Calculated properties

r2SCAN-D4//ωB97X-D3(BJ) predicts that gaseous OCH2CF3 (name: 2,2,2-trifluoroethoxyl radical) (remark: not checked against measurements) has a vertical ionization energy of 11.16 eV, an adiabatic ionization energy (the cation is rearranged) of 7.95 eV, a vertical electron affinity of 2.11 eV and an anion vertical detachment energy of 2.54 eV.
HSE06 on r2SCAN+rVV10 geometries predicts that non-polar orthorhombic (Pbcn) HfO2 with Zr on 75% of the cation sites, with the dopants filling adjacent cation planes in turn, normal to the polar phase's a axis (fully relaxed Zr24Hf8O64 supercell) (remark: not checked against measurements) has an energy relative to the polar Pca21 phase of 31.6 meV per formula unit.
scalar-relativistic r2SCAN gives an isolated neutral F–Xe atom pair (lowest electronic state found, classical scattering, repulsive part of the potential, vs. center-of-mass energy) (remark: not checked against measurements) a momentum-transfer cross section (at 100 eV) of 3.31 Å², a momentum-transfer cross section (at 300 eV) of 2.03 Å², a momentum-transfer cross section (at 1000 eV) of 0.992 Å² and a momentum-transfer cross section (at 3000 eV) of 0.460 Å².
binary-encounter-Bethe (BEB) theory on Hartree-Fock orbitals with an ωB97M-V threshold gives gaseous [NbF5]2 (name: niobium pentafluoride dimer) (remark: not checked against measurements; its ionization threshold is unsure; Hartree-Fock's electronic state may differ from DFT's) a total electron-impact ionization cross section at 200 eV of 14.3 Å², a total electron-impact ionization cross section at 500 eV of 9.84 Å² and a total electron-impact ionization cross section at 1000 eV of 6.36 Å².
ωB97M-V/SMD//B3LYP-D4 gives the aqueous cleavage of the Si-Ge bond of SiH-Ge at a corner of a ten-atom cage cut from silicon and capped with H, as on a (111) face, with Si elsewhere (a cluster model of SiGe) by OH⁻ (reactants plus 3 explicit H2O, etchant conc. 1 M, direct non-adduct route) (remark: this method missed its lab check) a Gibbs energy of the reactant complex relative to the separated reactants (25 °C) of 30.4 kJ/mol, a Gibbs energy of the first transition state relative to the separated reactants (Si-O forms, Si-Ge breaks and H transfer, 25 °C) of 52.7 kJ/mol, a Gibbs energy of the intermediate relative to the separated reactants (with the bond broken and a new group on the center, 25 °C) of 5.1 kJ/mol, a Gibbs energy of the second transition state relative to the separated reactants (H transfer, 25 °C) of 41.8 kJ/mol and a Gibbs energy of the product complex relative to the separated reactants (25 °C) of -36.0 kJ/mol.
CCSD(T)//ωB97X-D3(BJ) predicts that SnF3⁻ formation from gaseous SnF3(NH2) by electron-induced dipolar dissociation with loss of NH2⁺ (remark: not checked against measurements) has a thermochemical threshold energy at 0 K of 10.17 eV.
transition-state theory on r2SCAN+rVV10 (no better than guessing on published processes) gives the initial uptake of trichloro(cyclopentadienyl)hafnium with no inhibitor on clean copper (111) versus OH-terminated amorphous Ta2O5 (4.7 OH/nm²) (precursor pressure of 10 Pa) (remark: this method missed its lab check on sticking probabilities; first steps on ideal surfaces, not a film's selectivity; one patch of a glass that a learned potential made; the limits are for a further step that takes 1 s or no time; the slab has a lower form; this approach missed its lab check on selectivity) a lower limit of log10 of the uptake rate on Cu(111) over that on Ta2O5 (150 °C) of -2.9, a lower limit of log10 of the uptake rate on Cu(111) over that on Ta2O5 (250 °C) of -5.7, a lower limit of log10 of the uptake rate on Cu(111) over that on Ta2O5 (350 °C) of -7.6, a upper limit of log10 of the uptake rate on Cu(111) over that on Ta2O5 (150 °C) of 0.0, a upper limit of log10 of the uptake rate on Cu(111) over that on Ta2O5 (250 °C) of 0.0 and a upper limit of log10 of the uptake rate on Cu(111) over that on Ta2O5 (350 °C) of 0.0.
r2SCAN gives an O atom (bonded to 1 In, 2 Ga and 1 Zn; 3.14 Å from the defect) at an O vacancy holding one H (charge -1; as H on metal; the missing O was bonded to 1 In and 2 Zn; nearest metals Zn at 1.6 Å, Zn at 1.9 Å, In at 2.0 Å, Zn at 3.0 Å and Zn at 3.1 Å) in amorphous In-Ga-Zn oxide (In:Ga:Zn = 1:1:2) (remark: not checked against measurements; a learned potential made the glass; it may ionize in a larger cell; metals trap two of the electrons, and in HSE06 such forms are almost never as stable as charge +1; without the cell's charged background, about 0.2 eV higher per unit of positive charge; with the core hole its sign may differ) an initial-state O 1s binding-energy shift (relative to its element's mean in the defect-free film) of 0.26 eV and an initial-state O 1s binding-energy shift (relative to the same atom without the defect) of -0.08 eV.